DFT results

Within r2SCAN, La2Co2Te in P63/mmc is found to have an elastic constant C11 of 101 GPa, an elastic constant C12 of 50.8 GPa, an elastic constant C13 of 46.3 GPa, an elastic constant C33 of 130 GPa and an elastic constant C44 of 30.9 GPa.

Within r²SCAN+rVV10, GeK2Se4 in P21/c is found to have an elastic constant C46 of 2.6 GPa.

Within r²SCAN+rVV10, Sr(OH)Cl·4H2O in P-1 is found to have an elastic constant C44 of 6.1 GPa, an elastic constant C55 of 27.0 GPa, an elastic constant C66 of 9.2 GPa, an elastic constant C14 of 0.4 GPa, an elastic constant C15 of 11.3 GPa and an elastic constant C16 of 3.2 GPa.

Within r2SCAN, C9Fe4La7 in C2/m is found to have an elastic constant C11 of 194 GPa, an elastic constant C12 of 48.5 GPa, an elastic constant C13 of 62.1 GPa, an elastic constant C22 of 199 GPa, an elastic constant C23 of 32.3 GPa and an elastic constant C33 of 170 GPa.

Within r²SCAN+rVV10, C25H24AgN8O3P in P1 is found to have an elastic constant C24 of 1.5 GPa, an elastic constant C25 of 2.2 GPa, an elastic constant C26 of 0.0 GPa, an elastic constant C34 of 1.7 GPa, an elastic constant C35 of 0.5 GPa and an elastic constant C36 of -3.2 GPa.

Within r2SCAN, Na4O5Se in P-1 is found to have an elastic constant C24 of -0.7 GPa, an elastic constant C25 of -1.3 GPa, an elastic constant C26 of 8.7 GPa, an elastic constant C34 of 4.7 GPa, an elastic constant C35 of 4.0 GPa and an elastic constant C36 of -9.2 GPa.

Within r2SCAN, CaPtAgAl5 in Imm2 is found to have an elastic constant C11 of 145 GPa, an elastic constant C12 of 58.1 GPa, an elastic constant C13 of 45.4 GPa, an elastic constant C22 of 160 GPa, an elastic constant C23 of 68.9 GPa and an elastic constant C33 of 163 GPa.

FMn3O5 in P-1 was studied in r²SCAN+U, where its elastic constant C24 equals -42.9 GPa, its elastic constant C25 equals -6.3 GPa, its elastic constant C26 equals 0.0 GPa, its elastic constant C34 equals 10.7 GPa, its elastic constant C35 equals 10.1 GPa and its elastic constant C36 equals 27.1 GPa.

Within r2SCAN, FeTa6W in I4/mmm is found to have an elastic constant C11 of 319 GPa, an elastic constant C12 of 159 GPa, an elastic constant C13 of 163 GPa, an elastic constant C33 of 283 GPa, an elastic constant C44 of 89.5 GPa and an elastic constant C66 of 75.9 GPa.

W2Mo5 in R-3m was studied in r2SCAN, where its elastic constant C11 equals 463 GPa, its elastic constant C12 equals 187 GPa, its elastic constant C13 equals 207 GPa, its elastic constant C33 equals 446 GPa, its elastic constant C44 equals 152 GPa and its elastic constant C14 equals -25.1 GPa.

NiBi2 in C2/m was studied in r2SCAN, where its elastic constant C44 equals 27.4 GPa, its elastic constant C55 equals 11.4 GPa, its elastic constant C66 equals 14.3 GPa, its elastic constant C15 equals -4.4 GPa, its elastic constant C25 equals -0.7 GPa and its elastic constant C35 equals -6.3 GPa.

Within r²SCAN+rVV10, Ge4P3 in R-3m is found to have an elastic constant C11 of 155 GPa, an elastic constant C12 of 41.8 GPa, an elastic constant C13 of 29.3 GPa, an elastic constant C33 of 119 GPa, an elastic constant C44 of 30.7 GPa and an elastic constant C14 of -4.0 GPa.